[r²SCAN ΔSCF] amorphous InGaZnO_x (In/Ga/Zn molar ratio 1/2/1), Ga atom (neighbours O at 1.85, 1.96, 1.97 and 2.19 Å; H at 1.60 Å; nearest metal Ga at 3.04 Å; 1.6 Å from the defect) at interstitial H (charge -1; as H on metal; nearest metals Ga at 1.6 Å, Zn at 2.1 Å, In at 2.8 Å, Zn at 3.0 Å and Zn at 3.2 Å) (remark: not checked against measurements; a learned potential made the glass; usually not the lowest form at this charge; without the cell's charged background, about 0.2 eV higher per unit of positive charge): Ga 2p core-level binding energy shift relative to the Ga average in the defect-free film = -0.29 eV
[r²SCAN on HSE06 geometries] alpha-Al2O3 [R-3c], Pd on Al's site, charge 0, spin 1/2, about C1 symmetry, nucleus: O with 3 Al at 1.87 to 2.02 Å and 1 Pd at 2.01 Å, 2.01 Å from the atom with the most spin, mean of 3 alike: electric quadrupole interaction constant eQV_zz/h of O-17 = -4.25 MHz, spin density integrated over the atom's Voronoi cell = 0.019 electrons
[PBEsol on rescaled r²SCAN geometries] Cu (copper) [Fm-3m], unsupported 1.14-nm-thick nanosheet with (110) faces, made, 9-atomic-layer slab, ordered F adsorption on the top side at a coverage of 5.5 × 10¹⁴ atoms/cm², conduction along [1-10] at 300 K (remark: not checked against measurements): ballistic Landauer conductance per unit width at μ − EF = -0.2 eV = 11.8 G₀/nm, ballistic Landauer conductance per unit width at μ − EF = -0.1 eV = 12.8 G₀/nm, ballistic Landauer conductance per unit width at μ − EF = +0.1 eV = 12.5 G₀/nm, ballistic Landauer conductance per unit width at μ − EF = +0.2 eV = 11.4 G₀/nm
[r²SCAN] zinc-blende GaP [F-43m], interstitial H, net spin 0 μB at charge +1 and 1 μB at charge 0, in a metastable form at charge +1 (remark: one charge is never the lowest (negative U); such barriers missed their lab check, and real ones can be far lower): Marcus electron-capture barrier, q = +1 = 0.29 eV, ΔEb for hole capture, q = 0 (classical, from potential energy curves along the configuration coordinate) = 0.31 eV, Marcus barrier for valence-band hole capture by the 0 charge state = 0.18 eV
[HSE] m-hafnium oxide, V_{O}-Hᵢ associate, O site type: 3 × Hf at mean 2.08 Å, spin polarization 1 μB at q = 0 and 0 μB at q = -1, metastable minimum used for q = -1 (remark: one charge is never the lowest (negative U); such energies were too low in their lab check): vertical absorption energy for exciting an electron from the defect at charge -1 to the conduction band = 2.20 eV
[DLPNO-CCSD(T)/CBS//B3LYP-D4 plus ωB97M-V/SMD solvation] wet-etch step in which HF in water breaks the Si-Ge bond of the SiGe cluster model SiF₃-GeH₃, associative pathway, 3 additional explicit waters, etchant concentration 1 mol/L (remark: this method missed its lab check): ΔG of the product complex vs. separated reactants (25 °C) = -85.7 kJ/mol
[collision-limit rate theory on CCSD(T)//ωB97X-D3(BJ)] gas-phase proton-transfer reaction Rh(CH₃O)Cl₂ + CH₃OH → Rh(CH₃O)₂Cl + HCl (remark: the same calculation in ωB97M-V missed its lab check on rates; no saddle was found, and the real rate may be far lower): log10 of an upper limit on the rate constant (cm³ molecule⁻¹ s⁻¹) at 100 °C in the high-pressure limit = -13.9, log10 of an upper limit on the rate constant (cm³ molecule⁻¹ s⁻¹) at 200 °C in the high-pressure limit = -13.2, log10 of an upper limit on the rate constant (cm³ molecule⁻¹ s⁻¹) at 300 °C in the high-pressure limit = -12.7, log10 of an upper limit on the rate constant (cm³ molecule⁻¹ s⁻¹) at 400 °C in the high-pressure limit = -12.3
[DD-PBE0 on HSE06 geometries] monoclinic zirconia [P2₁/c], Mg_{Zr}-Ta_{Zr} associate, q = 0, S = 1/2, approximately C1 symmetry (remark: this charge is never the stable one): net unpaired spin on all magnesium atoms combined = 0.00 electrons, net unpaired spin on all oxygen atoms combined = 1.03 electrons, net unpaired spin on all tantalum atoms combined = 0.00 electrons, net unpaired spin on all zirconium atoms combined = -0.03 electrons
[r²SCAN+rVV10] tetragonal (P42/nmc) ZrO2 with Sc on 12.5% of the cation sites and compensating vacancies on 3.12% of the O sites, clamped to the polar phase's (001) plane at +2% biaxial strain, in its own lowest orientation, one quasi-random Zr28Sc4O62 cell (remark: the tetragonal cell is distorted, and is tetragonal only on average): volume per cation = 34.95 Å3, σ∥ (mean in-plane stress, tensile positive) = 1.5 GPa
[r²SCAN] OsSi (osmium monosilicide) [Pm-3m], unsupported nanowire of diameter 1.52 nm with its axis along [100], made, periodic Os₂₁Si₂₁ cell of 42 atoms, current parallel to the wire, at 300 K (remark: not checked against measurements): ballistic conductance = 14.3 G₀, Sharvin conductance per unit cross section GSh/A = 0.613 ×10¹⁵ S/m², ballistic conductance per unit area relative to bulk = 1.41, conductivity normalised by its bulk value at the same constant τ = 0.687
[r²SCAN+rVV10] octafluorocyclobutane adsorbed on hydroxylated bixbyite Y2O3(111), with 3.1 bridging OH per nm², 0.52 intact molecules per nm²: total Bader charge summed over the adsorbate atoms, net of nuclear charge = -0.07 e, vacuum level shift upon adsorption = -0.01 eV
[HISS] a regular Si-Si bond with added N near the interface of SiO2 on Si0.5Ge0.5(001) strained to Si, 1.6 Å into the Si0.5Ge0.5 from interface 1 (remark: one site in one model; its rebonding leaves an atom further out short of a bond; not checked against measurements): E_bind of N (isolated-atom reference, positive = stable against loss of the atom), same charge 0 with and without the atom = 5.84 eV, energy released on binding a free N atom with the Fermi level at the bottom of the Si₀.₅Ge₀.₅ conduction band = 6.40 eV
[HSE] interstitial O near the interfaces of the HfO₂/SiO₂ stack on Si(001), 0.8 Å into the Si from interface 1, the upper (001) face of Si against SiO2, bonded to 2 Si at charge 0, bonded to 2 Si at charge -2, Fermi level at the VBM of Si, against O2 molecules (remark: one site in one model; the defect moves or rebonds away from this site; not converged with the cell's size; its depth differs with its charge; not checked against measurements): formation energy for a defect charge of -2 = -1.73 eV
[r²SCAN] IrO2 [P42/mnm], Mn migration by the vacancy mechanism, on Ir's site, paired with a vacancy of Ir (remark: not checked against measurements; a saddle isn't fully relaxed; a lower path may be missing; activation energies built on it missed their lab check): migration energy for three-dimensional diffusion = 4.60 eV, E_saddle,max (solute hops) − E_min (solute–vacancy pair) = 3.05 eV
[r²SCAN with half a core hole] amorphous In-Ga-O with In:Ga = 1:2, O atom (of a hydroxyl; neighbours Ga at 1.90 Å (which has 4 O), Ga at 1.95 Å (5 O); H at 1.002 Å; 1.0 Å from the defect) at interstitial H (charge +1; as a hydroxyl; nearest metals Ga at 2.2 Å, Ga at 2.4 Å, Ga at 2.5 Å, In at 2.9 Å and Ga at 3.3 Å) (remark: such values missed their lab check; a learned potential made the glass): O K-edge XAS onset shift vs. the same atom in the defect-free structure = 1.48 eV, O K-edge XAS centroid shift vs. the same atom in the defect-free structure = 1.01 eV
[r²SCAN on r²SCAN+rVV10 geometries] bare Al(111), Ta atom (in Cl4Ta; bonded to 4 Cl, and to 4 Al of the surface) of the adsorbed product of the step TaCl5 → TaCl4* + Cl*, coverage 0.91 per nm² (remark: the product may have lower forms): ground-state q_Bader(Ta) = 0.83 e, Bader charge on core-ionised Ta, counting the hole's positive charge = 0.25 e, adsorbate's uptake of Bader electrons in response to core ionisation (overstates the charge transfer) = 1.39
[PBE0-D3(BJ)//ωB97X-D3(BJ)] gaseous Mo(CO)5(PMe3), name: pentacarbonyl(trimethylphosphine)molybdenum (remark: not checked against measurements): adiabatic EA with the anion optimized to a complex of weakly interacting fragments = 0.22 eV, anion VDE (anion is a weakly bound complex of fragments) = 2.29 eV
[PBE0-D3(BJ)/SMD//B3LYP-D4] aqueous oxidation of the Si-Si bond of SiH(NH2)2-SiH3 (a cluster model of silicon-rich nitride) by H2O2, with 3 more explicit water molecules and 1 mol dm⁻³ etchant, oxidation in more than one step, not the most favourable route found (remark: this method missed its lab check): effective activation Gibbs energy at 25 °C (maximum rise above the lowest preceding minimum, reactants included) = 59.0 kJ/mol
[r²SCAN ΔSCF] amorphous Ga-Zn-O with Ga:Zn = 5:1, O atom (of a hydroxyl; neighbours Ga at 1.92 Å (which has 4 O), Ga at 2.17 Å (5 O); H at 0.974 Å; 0.97 Å from the defect) at interstitial H (charge -1; as a hydroxyl; nearest metals Ga at 2.5 Å, Ga at 2.8 Å, Ga at 2.8 Å, Ga at 2.8 Å and Zn at 3.2 Å) (remark: a learned potential made the glass; metals trap two of the electrons; without the cell's charged background, about 0.2 eV higher per unit of positive charge): O 1s core-level binding energy shift relative to the O average in the defect-free film = 0.97 eV
[PBE0-D3(BJ)/SMD//B3LYP-D4] aqueous oxidation of the Si-Si bond of SiF-Si across the dimer of a nine-atom cage cut from Si(100) and capped with H (a cluster model of silicon) by HO2⁻, microsolvated by 3 additional H2O, c(etchant) = 1 mol/L, oxidation in multiple steps (remark: this method missed its lab check): relative Gibbs energy of the intermediate adduct (25 °C, separated reactants taken as zero) = -13.5 kJ/mol, Gibbs free energy of TS2 (Si–O formation, Si–Si and O–O cleavage, H transfer) relative to the separated reactants at 25 °C = -1.5 kJ/mol
[harmonic transition-state theory on optB88-vdW//rev-vdW-DF2] surface reaction Co(CH₂CHCH₂)_ads → Co(CH₂CHCH)_ads + H_ads on CoSi₂(110), Co/Si termination (remark: the same calculation in rev-vdW-DF2 missed its lab check on barriers; the surface itself rearranges): log10 of the forward rate coefficient in s⁻¹ at 200 °C = 5.6, log10 of the forward rate coefficient in s⁻¹ at 300 °C = 6.8, log10 of the forward rate coefficient in s⁻¹ at 400 °C = 7.7, log10 kb (s⁻¹ per site, unit coverages) at 300 °C = 8.0
[r²SCAN] Ta on the Ti site at the (131) twin boundary in C54 TiSi₂, substituted atom: Ti, distance to boundary plane: 1.3 Å, area per solute: 0.73 nm², axis convention: a < b < c (remark: not checked against measurements): segregation energy from substitutional solution in the TiSi₂ bulk (negative when the solute is bound) = 0.19 eV
[r²SCAN] a-In₂O₃, O atom (bonded to 4 In; 3.85 Å from the defect) at interstitial H (charge +1; as a hydroxyl; nearest metals In at 2.4 Å, In at 2.7 Å, In at 2.8 Å, In at 2.9 Å and In at 3.7 Å) (remark: not checked against measurements; a learned potential made the glass; without the cell's charged background, about 0.2 eV higher per unit of positive charge; with the core hole its sign may differ): initial-state O 1s core-level binding energy shift relative to the O average in the defect-free film = -0.22 eV, O 1s binding energy shift without final-state effects, relative to the same atom in the absence of the defect = 0.11 eV
[r²SCAN] amorphous InGaZnO_x (In/Ga/Zn molar ratio 2/1/3), In atom (bonded to 6 O; 3.86 Å from the defect) at an O vacancy holding one H (charge -1; as H on metal; the missing O was bonded to 2 In and 2 Zn; nearest metals Zn at 1.8 Å, Zn at 1.9 Å, In at 2.4 Å, In at 3.1 Å and Zn at 3.5 Å) (remark: not checked against measurements; a learned potential made the glass; the structure isn't a minimum in HSE06; it may ionize in a larger cell; metals trap two of the electrons, and in HSE06 such forms are almost never as stable as charge +1; without the cell's charged background, about 0.2 eV higher per unit of positive charge; with the core hole its sign may differ): initial-state In 1s core-level binding energy shift relative to the In average in the defect-free film = 0.05 eV, In 1s binding energy shift without final-state effects, relative to the same atom in the absence of the defect = 0.13 eV
[PBEsol on r²SCAN geometries] NbSi₂ (niobium disilicide) [P6₂22], Mg dissolved, Δμi ≤ 0 and vacancy E_f ≥ 0 as the only bounds on the rich limits, no limits from other compounds (remark: the same calculation in r2SCAN missed its lab check): equilibrium activation energy for diffusion by the Si vacancy mechanism, relative to its most stable site (Nb-rich limit) = 2.57 eV, activation energy for Si-vacancy-mediated diffusion at equilibrium under Si-rich conditions, referenced to the most stable site = 4.32 eV
[DD-PBE0 on HSE06 geometries] 4H-silicon carbide, Au_{Si} center, 4H host, spin-1 center with charge +1 at the hexagonal silicon site, roughly Cs symmetric (remark: the ground state is unsure): net unpaired spin on all gold atoms combined = 0.38 electrons, net unpaired spin on all carbon atoms combined = 1.43 electrons, net unpaired spin on all silicon atoms combined = 0.19 electrons
[LDA] polar orthorhombic (Pca21) Hf0.75Zr0.25O2 with Ba on 3.12% of the cation sites and compensating vacancies on 1.56% of the O sites, stress-free, one quasi-random Hf23Zr8BaO63 cell, uniform polarization reversal with oxygen crossing the cation planes, through Pbcm (remark: not checked against measurements): ferroelectric switching barrier = 147.2 meV per formula unit, ΔE between final and initial polarization states, E_final − E_initial, with dopants kept on their original sites = -1.3 meV per formula unit, Ps along c (ΔP/2) = 64.0 μC/cm2
[HISS] alpha-quartz silica [P3₂21], P_{Si}-V_{Si} associate, net magnetization 0 μB (q = -1), 1 μB (q = -2) (remark: one charge is never the lowest (negative U)): mass-weighted lattice relaxation ΔQ between the -1 and -2 charge states = 9.54 amu^½ Å, max. atomic displacement, -1/-2 = 1.23 angstrom
[HSE] an N vacancy near the interface of pseudomorphic Al0.5Ga0.5N on GaN(0001), 4.2 Å into the GaN from interface 1, the Ga face, (0001), of GaN against Al0.5Ga0.5N, at a site bonded to 4 Ga (remark: one site in one model): net spin moment of the cell at charge -1 = 0.00 Bohr magnetons, d_min(Ga–Ga) across the vacancy, q = -1 = 2.67 angstrom
[GGA-PBEsol] bare AlN(10-10), band of the antisymmetric C-H stretch of CH3 bonded to N (mixed with the C-H stretch of CH3 bonded to N; the 3rd highest in wavenumber of 3 such; 2 modes per cell) at the reacting site after the step Hf(NMe2)4 → Hf(NMe2)3* + NMe2*, slab model with a cell area of 0.9 nm² (remark: not checked against measurements; the product may have lower forms): per-cell infrared absorption intensity for light polarized normal to the surface = 34 km/mol
[HSE06 ΔSCF on r²SCAN+rVV10 geometries] Si(100)-(2×1) with every dimer capped by one OH and one H, the OH groups aligned on one side of the row, Ge atom (in Cl3Ge; bonded to 3 Cl, and to Si of the surface) of reacted GeCl4 (split into Cl3Ge (on Si) and Cl (on Si)), surface coverage 0.85 nm⁻² (remark: not checked against measurements; the surface is metastable, as it has a lower form; includes a rearrangement of the slab; a 3p hole stands in for the 3d one; other products may be lower): Ge 3d5/2 binding energy shift relative to Ge bonded to 4 Cl in gas-phase GeCl₄ = -3.33 eV
[harmonic transition-state theory on RPBE//rev-vdW-DF2] reaction Cu(dmap)* → Cu(CH3N(CH2)CH2CH(CH3)O)* + H* on Al/Cu-terminated θ-CuAl2(101), dmap: 1-dimethylamino-2-propoxide (remark: the surface itself rearranges): log10 kb (s⁻¹ per site, unit coverages) at 300 °C = 2.3